Crystal, Symmetry, Case, Functional, Remark, Result, experiment
Sn2K, No. 227, -, TPSS, doubtful, electronic DOS in a window of about ±0.2 eV centered on the Fermi energy 0.941 states/eV per atom, -
Sn8AuPd, No. 21, ε_biax = +1% in the (001) plane, MACE-MPA-0 (machine-learned potential), -, strain energy Es 1.215 meV/atom; ⟨σ∥⟩ (tension positive) 0.754 GPa, -
NbTa4C5, No. 166, "+3% (0001) biaxial strain, out-of-plane dimension fixed", SevenNet-0 (machine-learned potential), -, strain energy Es 40.70 meV/atom; ⟨σ∥⟩ (tension positive) 18.22 GPa, -
GeSb2S4, R3m, +1% uniaxial strain along [0001], rVV10, doubtful: the gap is so narrow that the bands may be inverted, harmonic average of the effective mass of holes over crystal directions 0.423 m_e, -
Sn2CSe6, No. 21, -, DFT (PBEsol), -, crystal density 4.047 g/cc; average nearest-neighbour interatomic distance 2.247 angstrom; lattice parameter a 6.374 angstrom; b 12.90 angstrom; c-axis length 7.219 angstrom; average distance from the Se site to the atoms in its nearest-neighbour shell 2.279 angstrom, -
rock-salt VN, Fm-3m, on the lattice of TiN, DFT (PBEsol), -, magnetic moment per atom 0.00 μB per atom, -
cubic perovskite KMnF3, Pm-3m, -, MACE-MPA-0 (machine-learned potential), not the ground state, arithmetic mean of the Voigt and Reuss shear moduli 30.04 GPa; VRH Young's modulus 76.95 GPa; single-crystal elastic constant C11 105.7 GPa; single-crystal elastic constant C12 34.84 GPa; single-crystal elastic constant C44 26.90 GPa; VRH Poisson's ratio 0.281, "shear modulus 30.96 GPa (perovskite, single crystal, 298 K, Hill average of single-crystal constants, ultrasonic pulse), C11 115.3 GPa (perovskite, 293 K, sound velocity), C12 40.5 GPa (cubic, single crystal, Brillouin scattering), C44 25.6 GPa (cubic, single crystal, Brillouin scattering), Poisson's ratio 0.294 (perovskite, single crystal, 298 K, Hill average of single-crystal constants, ultrasonic pulse)"
α-alane (aluminum hydride), -, ε_biax = -0.8% in the (0001) plane, DFT (LDA), without LO-TO splitting, highest phonon wavenumber at q = 0 (without LO–TO splitting) 1896 cm-1, -
CuCo3WTa, No. 160, ε_biax = -0.5% in the (0001) plane, MACE-MPA-0 (machine-learned potential), -, strain energy Es 0.738 meV/atom; ⟨σ∥⟩ (tension positive) -1.946 GPa, -
Hf2ZrTiN4, R3m, +1% uniaxial strain along [11-20], SevenNet-0 (machine-learned potential), -, V/N 11.3 A^3/atom, -
Al2InN3, No. 8, ε_biax = +2% in the (010) plane, DFT (PBEsol), -, maximum first-shell N–neighbour separation r_max 2.181 angstrom; perpendicular strain ε⊥ along the (010) normal -1.276 %, -
full-Heusler Pd2LiGe, -, -, DFT (r2SCAN), -, electronic DOS in a window of about ±0.2 eV centered on the Fermi energy 0.420 states/eV per atom; mean magnitude of the group velocity on the Fermi surface 7.695 10⁵ m/s, -
HfSnGe2O8, I-4m2, -, PBE0@PBE, -, calculated VBM–CBM gap 4.52 eV, -
Ni3FeB4, No. 6, -, MACE-MPA-0 (machine-learned potential), -, bulk elastic modulus 247 GPa, -
FeLiS2O8, No. 12, ε_biax = +0.75% in the (100) plane, DFT (PBEsol), -, magnetic moment per atom 0.42 μB per atom, -
Sn3GeO8, No. 12, ε_biax = +3% in the (010) plane, rigid-ion Morse (force field), -, V/N 11.8 A^3/atom, -